Computed values

orthorhombic RuIr2NiSi8 [No. 65] | PET-OMat-S (machine-learned potential) | formation energy -0.42 eV/atom
rhombohedral CdZn4S4Te [No. 160] | DFT (PBE) | formation energy -0.65 eV/atom